Compound & Symmetry & Theory & Result \\
\hline
K3CoBr5 & I4/mcm & r2SCAN+U+rVV10 shifted to the HSE06 gap & refractive index n (λ → ∞) 1.72; ion-clamped dielectric constant 2.96; refractive index n (λ = 589 nm) 1.75; static electronic birefringence 0.016; birefringence at a wavelength of 589 nm 0.018; Abbe no. 31 \\
TlCaBiI6 & P312 & r2SCAN shifted to the HSE06 gap + spin-orbit coupling & refractive index n (λ → ∞) 2.37; ion-clamped dielectric constant 5.60; refractive index n (λ = 589 nm) 2.88; static electronic birefringence 0.005; birefringence at a wavelength of 589 nm 0.072; E_onset (direct absorption, α = 1/μm) 2.14 eV \\
FrNd(SO4)2 & P-3, No. 147 & r2SCAN shifted to the HSE06 gap & refractive index n (λ → ∞) 1.56; ion-clamped dielectric constant 2.43; refractive index n (λ = 589 nm) 1.57; static electronic birefringence 0.016; birefringence at a wavelength of 589 nm 0.016; Abbe no. 66 \\
Ba2SrCaS4 (barium strontium calcium sulfide) & P2/m, No. 10 & r2SCAN+rVV10 shifted to the HSE06 gap & refractive index n (λ → ∞) 2.12; ion-clamped dielectric constant 4.49; refractive index n (λ = 589 nm) 2.21; static electronic birefringence 0.008; birefringence at a wavelength of 589 nm 0.012; Abbe no. 16 \\
Na3Ag3MgBr8 (sodium silver magnesium bromide) & R-3m, No. 166 & r2SCAN+rVV10 shifted to the HSE06 gap & refractive index n (λ → ∞) 1.87; ion-clamped dielectric constant 3.50; refractive index n (λ = 589 nm) 1.91; static electronic birefringence 0.021; birefringence at a wavelength of 589 nm 0.024; Abbe no. 31 \\
Bi2S6O21 & P-1, No. 2 & r2SCAN+rVV10 shifted to the HSE06 gap & refractive index n (λ → ∞) 1.75; ion-clamped dielectric constant 3.08; refractive index n (λ = 589 nm) 1.78; static electronic birefringence 0.026; birefringence at a wavelength of 589 nm 0.028; Abbe no. 48 \\
Sr2SnS4 & P21/m & r2SCAN+rVV10 shifted to the HSE06 gap & refractive index n (λ → ∞) 2.21; ion-clamped dielectric constant 4.87; refractive index n (λ = 589 nm) 2.30; static electronic birefringence 0.053; birefringence at a wavelength of 589 nm 0.046; Abbe no. 16 \\
MnSbO4 & Pnc2 & r2SCAN+U shifted to the HSE06 gap & refractive index n (λ → ∞) 2.20; ion-clamped dielectric constant 4.85; refractive index n (λ = 589 nm) 2.47; static electronic birefringence 0.170; birefringence at a wavelength of 589 nm 0.506; E_onset (direct absorption, α = 1/μm) 2.19 eV \\
Ag2Mn(BO3)2 & R-3, No. 148 & r2SCAN+U shifted to the HSE06 gap & refractive index n (λ → ∞) 2.27; ion-clamped dielectric constant 5.15; refractive index n (λ = 589 nm) 2.49; static electronic birefringence 0.150; birefringence at a wavelength of 589 nm 0.184; E_onset (direct absorption, α = 1/μm) 2.70 eV \\
C12H10O2S2 & P21/c, No. 14 & r2SCAN+rVV10 shifted to the HSE06 gap & refractive index n (λ → ∞) 1.91; ion-clamped dielectric constant 3.66; refractive index n (λ = 589 nm) 2.02; static electronic birefringence 0.255; birefringence at a wavelength of 589 nm 0.294; E_onset (direct absorption, α = 1/μm) 2.87 eV \\
OsO2F3 & Pc & r2SCAN+rVV10 shifted to the HSE06 gap & refractive index n (λ → ∞) 2.04; ion-clamped dielectric constant 4.18; refractive index n (λ = 589 nm) 2.25; static electronic birefringence 0.224; birefringence at a wavelength of 589 nm 0.161; E_onset (direct absorption, α = 1/μm) 2.35 eV \\
HgNpGeI6 & P312, No. 149 & r2SCAN+rVV10 shifted to the HSE06 gap & refractive index n (λ → ∞) 2.70; ion-clamped dielectric constant 7.26; refractive index n (λ = 589 nm) 2.49; static electronic birefringence 0.144; birefringence at a wavelength of 589 nm 0.243; E_onset (direct absorption, α = 1/μm) 0.74 eV \\
KH2PO3S & Cm & r2SCAN shifted to the HSE06 gap & refractive index n (λ → ∞) 1.67; ion-clamped dielectric constant 2.78; refractive index n (λ = 589 nm) 1.69; static electronic birefringence 0.136; birefringence at a wavelength of 589 nm 0.146; Abbe no. 45 \\
K3Nd3PaS8 & R-3m & r2SCAN+rVV10 shifted to the HSE06 gap & refractive index n (λ → ∞) 2.11; ion-clamped dielectric constant 4.47; refractive index n (λ = 589 nm) 2.09; static electronic birefringence 0.164; birefringence at a wavelength of 589 nm 0.095; E_onset (direct absorption, α = 1/μm) 1.89 eV \\
K2NdAcO4 & P2/m & r2SCAN shifted to the HSE06 gap & refractive index n (λ → ∞) 1.83; ion-clamped dielectric constant 3.35; refractive index n (λ = 589 nm) 1.86; static electronic birefringence 0.084; birefringence at a wavelength of 589 nm 0.092; Abbe no. 36 \\
GdBe3As3 & R-3 & r2SCAN shifted to the HSE06 gap & refractive index n (λ → ∞) 3.41; ion-clamped dielectric constant 11.6; refractive index n (λ = 589 nm) 4.46; static electronic birefringence 0.340; birefringence at a wavelength of 589 nm 0.863; E_onset (direct absorption, α = 1/μm) 1.55 eV \\
Ca3CrN3 (calcium chromium nitride) & Cmcm, No. 63 & r2SCAN shifted to the HSE06 gap & refractive index n (λ → ∞) 2.63; ion-clamped dielectric constant 6.89; refractive index n (λ = 589 nm) 3.24; static electronic birefringence 0.236; birefringence at a wavelength of 589 nm 1.251; E_onset (direct absorption, α = 1/μm) 1.71 eV \\
BaMgO2 (barium magnesium oxide) & Cmcm, No. 63 & r2SCAN shifted to the HSE06 gap & refractive index n (λ → ∞) 1.85; ion-clamped dielectric constant 3.41; refractive index n (λ = 589 nm) 1.88; static electronic birefringence 0.022; birefringence at a wavelength of 589 nm 0.023; Abbe no. 40 \\
Cs5RbH6 (cesium rubidium hydride) & C2/m, No. 12 & r2SCAN+rVV10 shifted to the HSE06 gap & refractive index n (λ → ∞) 1.69; ion-clamped dielectric constant 2.86; refractive index n (λ = 589 nm) 1.75; static electronic birefringence 0.000; birefringence at a wavelength of 589 nm 0.000; Abbe no. 14 \\
Rb4InBr5 (rubidium indium bromide) & I4, No. 79 & r2SCAN+rVV10 shifted to the HSE06 gap & refractive index n (λ → ∞) 1.75; ion-clamped dielectric constant 3.08; refractive index n (λ = 589 nm) 1.81; static electronic birefringence 0.025; birefringence at a wavelength of 589 nm 0.041; Abbe no. 17 \\
Sc7Cl12 (scandium chloride) & R3, No. 146 & r2SCAN shifted to the HSE06 gap & refractive index n (λ → ∞) 2.50; ion-clamped dielectric constant 6.25; refractive index n (λ = 589 nm) 2.66; static electronic birefringence 0.243; birefringence at a wavelength of 589 nm 0.483; E_onset (direct absorption, α = 1/μm) 1.39 eV \\
C13H8N2O5 & P-1, No. 2 & r2SCAN+rVV10 shifted to the HSE06 gap & refractive index n (λ → ∞) 1.85; ion-clamped dielectric constant 3.43; refractive index n (λ = 589 nm) 1.92; static electronic birefringence 0.441; birefringence at a wavelength of 589 nm 0.499; Abbe no. 16 \\
SnH2F2 & P21 & r2SCAN+rVV10 shifted to the HSE06 gap & refractive index n (λ → ∞) 1.70; ion-clamped dielectric constant 2.88; refractive index n (λ = 589 nm) 1.74; static electronic birefringence 0.066; birefringence at a wavelength of 589 nm 0.074; Abbe no. 24 \\
SrS2 (strontium disulfide) & Immm, No. 71 & r2SCAN+rVV10 shifted to the HSE06 gap & refractive index n (λ → ∞) 2.12; ion-clamped dielectric constant 4.48; refractive index n (λ = 589 nm) 2.20; static electronic birefringence 0.445; birefringence at a wavelength of 589 nm 0.507; E_onset (direct absorption, α = 1/μm) 2.82 eV \\
KTlGa2I4 (potassium thallium gallium iodide) & P2/m, No. 10 & r2SCAN+rVV10 shifted to the HSE06 gap & refractive index n (λ → ∞) 2.37; ion-clamped dielectric constant 5.60; refractive index n (λ = 589 nm) 2.58; static electronic birefringence 0.015; birefringence at a wavelength of 589 nm 0.020; E_onset (direct absorption, α = 1/μm) 2.59 eV \\
Ag2SiTeS4 & P1, No. 1 & r2SCAN+rVV10 shifted to the HSE06 gap & refractive index n (λ → ∞) 3.06; ion-clamped dielectric constant 9.36; refractive index n (λ = 589 nm) 4.09; static electronic birefringence 0.869; birefringence at a wavelength of 589 nm 1.949; E_onset (direct absorption, α = 1/μm) 2.00 eV \\
C14H18Br2N2Pd & P-1, No. 2 & r2SCAN+rVV10 shifted to the HSE06 gap & refractive index n (λ → ∞) 1.82; ion-clamped dielectric constant 3.31; refractive index n (λ = 589 nm) 1.86; static electronic birefringence 0.146; birefringence at a wavelength of 589 nm 0.152; Abbe no. 25 \\
CaRu(BO3)2 & R-3, No. 148 & r2SCAN shifted to the HSE06 gap & refractive index n (λ → ∞) 2.02; ion-clamped dielectric constant 4.08; refractive index n (λ = 589 nm) 2.19; static electronic birefringence 0.201; birefringence at a wavelength of 589 nm 0.329; E_onset (direct absorption, α = 1/μm) 2.21 eV \\
EuBiO2I & P21/m, No. 11 & r2SCAN shifted to the HSE06 gap & refractive index n (λ → ∞) 2.31; ion-clamped dielectric constant 5.31; refractive index n (λ = 589 nm) 2.28; static electronic birefringence 0.111; birefringence at a wavelength of 589 nm 0.117; E_onset (direct absorption, α = 1/μm) 1.68 eV \\
Na2V3SeS6 & Amm2, No. 38 & r2SCAN shifted to the HSE06 gap & refractive index n (λ → ∞) 3.60; ion-clamped dielectric constant 13.0; refractive index n (λ = 589 nm) 3.23; static electronic birefringence 0.263; birefringence at a wavelength of 589 nm 2.033; E_onset (direct absorption, α = 1/μm) 1.11 eV \\
InGa2Br8 (indium gallium bromide) & C2/m, No. 12 & r2SCAN+rVV10 shifted to the HSE06 gap & refractive index n (λ → ∞) 2.22; ion-clamped dielectric constant 4.91; refractive index n (λ = 589 nm) 2.02; static electronic birefringence 0.389; birefringence at a wavelength of 589 nm 0.197; E_onset (direct absorption, α = 1/μm) 0.97 eV \\
Na3GaCr2O6 & C2/m & r2SCAN+U shifted to the HSE06 gap & refractive index n (λ → ∞) 1.88; ion-clamped dielectric constant 3.54; refractive index n (λ = 589 nm) 1.91; static electronic birefringence 0.123; birefringence at a wavelength of 589 nm 0.134; Abbe no. 39 \\